Calculated properties

According to MACE-MPA-0 (machine-learned potential), hexagonal YAuO2 (P6_3/mmc) ((0001) biaxial strain, ε = -1.5%) has an energy difference ΔE with respect to the unstrained lattice of 4.585 meV/atom and a mean in-plane stress (negative in compression) of -2.867 GPa.

According to GFN1-xTB (tight binding), SnGeSi6 (P-42m) (+0.75% uniaxial strain along [110]) has an energy difference ΔE with respect to the unstrained lattice of 0.407 meV/atom and a tension-positive uniaxial stress of 0.762 GPa.

At the GGA-PBE level, tetragonal CuCo7 (P4/mmm) (-1.5% biaxial strain parallel to (001), zero out-of-plane strain) (remark: doubtful) shows an energy difference ΔE with respect to the unstrained lattice of 6.767 meV/atom.

According to Stillinger-Weber (force field), hexagonal mercury(II) sulfide (P6_3mc) ((0001) biaxial strain, ε = +0.75%) has an energy difference ΔE with respect to the unstrained lattice of 0.974 meV/atom and a mean in-plane stress (negative in compression) of 0.825 GPa.